LaAu3Al7 (R-3c) by r2SCAN -> 450 nm reflectance 58 %, 550 nm reflectance 59 %, 633 nm reflectance 60 %, 650 nm reflectance 60 %
ZnPt2La (Pmmn) by r2SCAN -> 450 nm reflectance 48 %, 550 nm reflectance 57 %, 633 nm reflectance 58 %, 650 nm reflectance 59 %
Ga5Ir3Ca2 (Ibam) by r2SCAN -> 450 nm reflectance 43 %, 550 nm reflectance 48 %, 633 nm reflectance 49 %, 650 nm reflectance 50 %
Ga3Mg6Sr2 (P-62m) by r2SCAN -> 450 nm reflectance 58 %, 550 nm reflectance 51 %, 633 nm reflectance 58 %, 650 nm reflectance 58 %
NbTaSi4 (C2/m) by r2SCAN -> 450 nm reflectance 46 %, 550 nm reflectance 48 %, 633 nm reflectance 48 %, 650 nm reflectance 47 %
Ni4CaGe2 (P4_2/mnm) by r2SCAN -> 450 nm reflectance 54 %, 550 nm reflectance 56 %, 633 nm reflectance 61 %, 650 nm reflectance 62 %
Mg9La2Sr (R-3m) by r2SCAN -> 450 nm reflectance 66 %, 550 nm reflectance 63 %, 633 nm reflectance 70 %, 650 nm reflectance 70 %
In3Pd2La (P6/mmm) by r2SCAN -> 450 nm reflectance 43 %, 550 nm reflectance 44 %, 633 nm reflectance 61 %, 650 nm reflectance 62 %
W5VTa2 (I4/mmm) by r2SCAN -> 450 nm reflectance 55 %, 550 nm reflectance 55 %, 633 nm reflectance 57 %, 650 nm reflectance 58 %
Bi2GaLa (P4/mmm) by r2SCAN+rVV10 -> 450 nm reflectance 61 %, 550 nm reflectance 66 %, 633 nm reflectance 69 %, 650 nm reflectance 69 %
In4Cu2Ca3 (C2/m) by r2SCAN -> 450 nm reflectance 48 %, 550 nm reflectance 65 %, 633 nm reflectance 68 %, 650 nm reflectance 67 %
AuPtMg3 (Fmmm) by r2SCAN -> 450 nm reflectance 67 %, 550 nm reflectance 69 %, 633 nm reflectance 71 %, 650 nm reflectance 71 %
RhTi2N (R-3m) by r2SCAN -> 450 nm reflectance 53 %, 550 nm reflectance 55 %, 633 nm reflectance 57 %, 650 nm reflectance 58 %
GaMg2Si (Amm2) by r2SCAN -> 450 nm reflectance 63 %, 550 nm reflectance 53 %, 633 nm reflectance 45 %, 650 nm reflectance 44 %
Ga4AuRh5 (P4/mmm) by r2SCAN -> 450 nm reflectance 49 %, 550 nm reflectance 52 %, 633 nm reflectance 50 %, 650 nm reflectance 50 %
SnZn2Mg8 (C2/m) by r2SCAN -> 450 nm reflectance 81 %, 550 nm reflectance 79 %, 633 nm reflectance 78 %, 650 nm reflectance 78 %
In2LaSr (P4/mmm) by r2SCAN -> 450 nm reflectance 58 %, 550 nm reflectance 66 %, 633 nm reflectance 62 %, 650 nm reflectance 61 %
Pd3Sr4P (Pmm2) by r2SCAN -> 450 nm reflectance 37 %, 550 nm reflectance 37 %, 633 nm reflectance 39 %, 650 nm reflectance 40 %
Ta2Zn3Ge (P63/mmc) by r2SCAN -> 450 nm reflectance 49 %, 550 nm reflectance 54 %, 633 nm reflectance 54 %, 650 nm reflectance 54 %
YMg5Ag (Cmcm) by r2SCAN -> 450 nm reflectance 68 %, 550 nm reflectance 72 %, 633 nm reflectance 73 %, 650 nm reflectance 73 %
GaPtMg2 (P6_3/mmc) by r2SCAN -> 450 nm reflectance 52 %, 550 nm reflectance 54 %, 633 nm reflectance 52 %, 650 nm reflectance 52 %
Zr5Zn3 (Cmmm) by r2SCAN -> 450 nm reflectance 51 %, 550 nm reflectance 56 %, 633 nm reflectance 61 %, 650 nm reflectance 61 %
GaZnZr6 (Pm-3) by r2SCAN -> 450 nm reflectance 64 %, 550 nm reflectance 62 %, 633 nm reflectance 64 %, 650 nm reflectance 64 %
GaPdRuMn (F-43m) by r2SCAN -> 450 nm reflectance 49 %, 550 nm reflectance 51 %, 633 nm reflectance 48 %, 650 nm reflectance 47 %
Sr2RhN (P4/mmm) by r2SCAN+rVV10 -> 450 nm reflectance 46 %, 550 nm reflectance 50 %, 633 nm reflectance 48 %, 650 nm reflectance 48 %
ZnPtY (Pnma) by r2SCAN -> 450 nm reflectance 48 %, 550 nm reflectance 50 %, 633 nm reflectance 55 %, 650 nm reflectance 56 %
NbNiAs (Pnma) by r2SCAN -> 450 nm reflectance 50 %, 550 nm reflectance 50 %, 633 nm reflectance 51 %, 650 nm reflectance 51 %
Zn3Ba2Ge (Fmmm) by r2SCAN -> 450 nm reflectance 38 %, 550 nm reflectance 45 %, 633 nm reflectance 54 %, 650 nm reflectance 54 %
Al4CuPt3Y2 (P-4m2) by r2SCAN -> 450 nm reflectance 51 %, 550 nm reflectance 61 %, 633 nm reflectance 67 %, 650 nm reflectance 68 %
PtRuSc2 (Fm-3m) by r2SCAN -> 450 nm reflectance 36 %, 550 nm reflectance 40 %, 633 nm reflectance 57 %, 650 nm reflectance 60 %
Sc4AsTe2S (P2/m) by r2SCAN -> 450 nm reflectance 27 %, 550 nm reflectance 31 %, 633 nm reflectance 37 %, 650 nm reflectance 38 %
Bi12Ir4Ca (Im-3) by r2SCAN+rVV10 -> 450 nm reflectance 57 %, 550 nm reflectance 58 %, 633 nm reflectance 60 %, 650 nm reflectance 60 %